Calculated properties

Q: What does DFT-PBEsol give for CuThPO [P4/nmm, No. 129] ((110) biaxial strain, ε = -1%)?
A: The density of states within about 0.2 eV of the Fermi energy is 0.057 states/eV per atom, the E<sub>strain</sub> is 2.677 meV atom⁻¹ and the average in-plane normal stress (+ tensile, − compressive) is -2.707 GPa.

Task: estimate the DFT-r2SCAN result for cubic Ca2WInO6 [Fm-3m, no. 225] (at 4 gigapascals) (remark: doubtful: the average over energy may be far from the value at the Fermi level itself, and can even change the other way).
Answer: density of states within about 0.2 eV of the Fermi energy 0.719 states/eV per atom